Heusler LuAu2In, r2SCAN structure | LAK | product ρλ of resistivity and mean free path (constant mean free path) 11.0 ×10⁻¹⁶ Ω m²
LaZn5 in P6/mmm, #191, r2SCAN structure | r²SCAN | product ρλ of resistivity and mean free path (constant mean free path, along a) 19.9 ×10⁻¹⁶ Ω m² | product ρλ of resistivity and mean free path (constant mean free path, along c) 13.4 ×10⁻¹⁶ Ω m² | product ρλ of resistivity and mean free path (constant mean free path, from the conductivity's mean over directions) 17.1 ×10⁻¹⁶ Ω m²
BaAg2Sn2 in I4/mmm, #139, r2SCAN structure | HSE | product ρλ of resistivity and mean free path (constant mean free path, along a) 19.3 ×10⁻¹⁶ Ω m² | product ρλ of resistivity and mean free path (constant mean free path, along c) 13.0 ×10⁻¹⁶ Ω m² | product ρλ of resistivity and mean free path (constant mean free path, from the conductivity's mean over directions) 16.6 ×10⁻¹⁶ Ω m²
AgAuZn2 in Fm-3m | LAK (remark: not checked against measurements) | product ρλ of resistivity and mean free path (constant mean free path) 8.60 ×10⁻¹⁶ Ω m²
W2B in I4/mcm, r2SCAN structure | LAK (remark: the lattice has imaginary phonons at 295 K in one or more functionals) | product ρλ of resistivity and mean free path (constant mean free path, along a) 9.22 ×10⁻¹⁶ Ω m² | product ρλ of resistivity and mean free path (constant mean free path, along c) 7.87 ×10⁻¹⁶ Ω m² | product ρλ of resistivity and mean free path (constant mean free path, from the conductivity's mean over directions) 8.72 ×10⁻¹⁶ Ω m²
ReBe2 in P6_3/mmc, #194 | TASK (remark: not checked against measurements) | product ρλ of resistivity and mean free path (constant mean free path, along a) 11.0 ×10⁻¹⁶ Ω m² | product ρλ of resistivity and mean free path (constant mean free path, along c) 7.49 ×10⁻¹⁶ Ω m² | product ρλ of resistivity and mean free path (constant mean free path, averaged over directions) 9.53 ×10⁻¹⁶ Ω m²
Li5Ni3N3 in P-62m, #189, r2SCAN structure | r²SCAN | product ρλ of resistivity and mean free path (constant mean free path, along a) 210 ×10⁻¹⁶ Ω m² | product ρλ of resistivity and mean free path (constant mean free path, along c) 3.98 ×10⁻¹⁶ Ω m² | product ρλ of resistivity and mean free path (constant mean free path, from the conductivity's mean over directions) 11.5 ×10⁻¹⁶ Ω m²
Li2CdPb in F-43m, r2SCAN structure | HSE (remark: the lattice has imaginary phonons at 295 K in one or more functionals) | product ρλ of resistivity and mean free path (constant mean free path) 51.5 ×10⁻¹⁶ Ω m²
Na3AgIn2 in Fd-3m, #227, r2SCAN structure | r²SCAN with spin–orbit coupling | product ρλ of resistivity and mean free path (constant mean free path) 34.3 ×10⁻¹⁶ Ω m²
La5Pb3P in P6_3/mcm, #193, r2SCAN structure | r²SCAN (remark: its Fermi surface is small, so slight doping could change this greatly) | product ρλ of resistivity and mean free path (constant mean free path, along a) 326 ×10⁻¹⁶ Ω m² | product ρλ of resistivity and mean free path (constant mean free path, along c) 251 ×10⁻¹⁶ Ω m² | product ρλ of resistivity and mean free path (constant mean free path, from the conductivity's mean over directions) 297 ×10⁻¹⁶ Ω m²
Lu2Ni12As7 in P-6, r2SCAN structure | LAK | product ρλ of resistivity and mean free path (constant mean free path, along a) 52.6 ×10⁻¹⁶ Ω m² | product ρλ of resistivity and mean free path (constant mean free path, along c) 13.9 ×10⁻¹⁶ Ω m² | product ρλ of resistivity and mean free path (constant mean free path, from the conductivity's mean over directions) 27.3 ×10⁻¹⁶ Ω m²
Y11Ni4In9 in Cmmm, r2SCAN structure, axes c < a < b | LAK | product ρλ of resistivity and mean free path (constant mean free path, along a) 45.7 ×10⁻¹⁶ Ω m² | product ρλ of resistivity and mean free path (constant mean free path, along b) 64.1 ×10⁻¹⁶ Ω m² | product ρλ of resistivity and mean free path (constant mean free path, along c) 14.4 ×10⁻¹⁶ Ω m² | product ρλ of resistivity and mean free path (constant mean free path, from the conductivity's mean over directions) 28.1 ×10⁻¹⁶ Ω m²
NiPdGe in P4/nmm, r2SCAN structure | LAK | product ρλ of resistivity and mean free path (constant mean free path, along a) 25.6 ×10⁻¹⁶ Ω m² | product ρλ of resistivity and mean free path (constant mean free path, along c) 30.1 ×10⁻¹⁶ Ω m² | product ρλ of resistivity and mean free path (constant mean free path, from the conductivity's mean over directions) 26.9 ×10⁻¹⁶ Ω m²
CaNiN (calcium nickel nitride) in P4_2/mmc, #131 | r²SCAN with spin–orbit coupling (remark: not checked against measurements) | product ρλ of resistivity and mean free path (constant mean free path, along a) 9.45 ×10⁻¹⁶ Ω m² | product ρλ of resistivity and mean free path (constant mean free path, along c) 360 ×10⁻¹⁶ Ω m² | product ρλ of resistivity and mean free path (constant mean free path, averaged over directions) 14.0 ×10⁻¹⁶ Ω m²
CaCd2 in Imma, #74, r2SCAN structure, axes a < b < c | GGA-PBEsol | product ρλ of resistivity and mean free path (constant mean free path, along a) 15.4 ×10⁻¹⁶ Ω m² | product ρλ of resistivity and mean free path (constant mean free path, along b) 13.5 ×10⁻¹⁶ Ω m² | product ρλ of resistivity and mean free path (constant mean free path, along c) 14.0 ×10⁻¹⁶ Ω m² | product ρλ of resistivity and mean free path (constant mean free path, from the conductivity's mean over directions) 14.3 ×10⁻¹⁶ Ω m²
B2 TiRu in Pm-3m, #221, r2SCAN structure | GGA-PBEsol | product ρλ of resistivity and mean free path (constant mean free path) 15.2 ×10⁻¹⁶ Ω m²
Mo6SbS8 in R-3, #148, r2SCAN structure | GGA-PBEsol | product ρλ of resistivity and mean free path (constant mean free path, along a) 65.8 ×10⁻¹⁶ Ω m² | product ρλ of resistivity and mean free path (constant mean free path, along c) 26.1 ×10⁻¹⁶ Ω m² | product ρλ of resistivity and mean free path (constant mean free path, from the conductivity's mean over directions) 43.6 ×10⁻¹⁶ Ω m²
Mo3Ir in Pm-3n, #223 | r²SCAN with spin–orbit coupling (remark: not checked against measurements; the phonons aren't converged; the lattice has imaginary phonons at 295 K in one or more functionals) | product ρλ of resistivity and mean free path (constant mean free path) 11.1 ×10⁻¹⁶ Ω m²
Heusler YPd2Pb in Fm-3m, #225, r2SCAN structure | HSE (remark: the lattice has imaginary phonons at 295 K in one or more functionals) | product ρλ of resistivity and mean free path (constant mean free path) 13.4 ×10⁻¹⁶ Ω m²
Hf2Ga3 in Fdd2, #43, r2SCAN structure, axes c < a < b | r²SCAN | product ρλ of resistivity and mean free path (constant mean free path, along a) 22.4 ×10⁻¹⁶ Ω m² | product ρλ of resistivity and mean free path (constant mean free path, along b) 25.2 ×10⁻¹⁶ Ω m² | product ρλ of resistivity and mean free path (constant mean free path, along c) 13.3 ×10⁻¹⁶ Ω m² | product ρλ of resistivity and mean free path (constant mean free path, from the conductivity's mean over directions) 18.8 ×10⁻¹⁶ Ω m²
TaMoN in P4/nmm, #129 | HSE (remark: not checked against measurements; the lattice has imaginary phonons at 295 K in one or more functionals) | product ρλ of resistivity and mean free path (constant mean free path, along a) 9.52 ×10⁻¹⁶ Ω m² | product ρλ of resistivity and mean free path (constant mean free path, along c) 93.4 ×10⁻¹⁶ Ω m² | product ρλ of resistivity and mean free path (constant mean free path, averaged over directions) 13.6 ×10⁻¹⁶ Ω m²
TaIr in Pmma, #51, r2SCAN structure, axes b < c < a | LAK | product ρλ of resistivity and mean free path (constant mean free path, along a) 11.8 ×10⁻¹⁶ Ω m² | product ρλ of resistivity and mean free path (constant mean free path, along b) 6.42 ×10⁻¹⁶ Ω m² | product ρλ of resistivity and mean free path (constant mean free path, along c) 10.5 ×10⁻¹⁶ Ω m² | product ρλ of resistivity and mean free path (constant mean free path, from the conductivity's mean over directions) 8.95 ×10⁻¹⁶ Ω m²
hcp zinc, r2SCAN structure | GGA-PBEsol | product ρλ of resistivity and mean free path (constant mean free path, along a) 9.99 ×10⁻¹⁶ Ω m² | product ρλ of resistivity and mean free path (constant mean free path, along c) 7.88 ×10⁻¹⁶ Ω m² | product ρλ of resistivity and mean free path (constant mean free path, from the conductivity's mean over directions) 9.17 ×10⁻¹⁶ Ω m²
LiMgAuSn in F-43m, r2SCAN structure | LAK (remark: the lattice has imaginary phonons at 295 K in one or more functionals) | product ρλ of resistivity and mean free path (constant mean free path) 32.7 ×10⁻¹⁶ Ω m²